formula & symmetry & theory & atomic volume [Å³ per atom] \\
\hline
Nb₃MnC (niobium manganese carbide) & P4/nmm & r²SCAN & 15 \\
KCuNiF6 & P4/nmm & r2SCAN+U & 13 \\